DFT results

Calculations on the band of the antisymmetric deformation of CH3 bonded to N (2 modes per cell) at the reacting site after the step (O)2Hf(NEtMe)2* + H2O → (O)2Hf(NEtMe)(OH)* + HNEtMe (earlier: Hf(NEtMe)4 binds at O-H and loses NEtMe as HNEtMe, then the grafted group loses NEtMe as HNEtMe to another O-H) on amorphous SiO2 with 4.1 OH per nm² (1.5 nm² cell) with PBEsol (remark: not checked against measurements; one small patch, and a learned potential made the glass; the product may have lower forms; rough, from few k-points) yield an in-plane IR intensity per cell (x + y) of 16 km/mol.
With PBEsol, we obtain for the band of the Si-Si stretch of Si bonded to three C and Si (mixed with the motion of the slab's own bonds; one mode per cell) at the reacting site after the step SiMe3(NMe2) → SiMe3* + NMe2* on clean silicon (100) surface with p(2×2) dimer buckling (1.2 nm² supercell) (remark: not checked against measurements; the product may have lower forms) an infrared band strength per cell for out-of-plane polarisation of 0.1 km/mol.
With PBEsol, we obtain for the band of the bend of OH bonded to two Zn (mixed with the bend of OH bonded to Ga; the higher in wavenumber of 2 such; one mode per cell) at the reacting site before the step O-H* + O-AlMe2* → (O)2AlMe* + CH4 (earlier: AlMe3 monomer binds at O-H and loses Me as CH4) on amorphous InGaZnO4 surface model (OH coverage = 6.9 nm⁻²) (1.2 nm² supercell) (remark: not checked against measurements; one small patch, and a learned potential made the glass; rough, from few k-points) an in-plane IR intensity per cell (x + y) of 57 km/mol.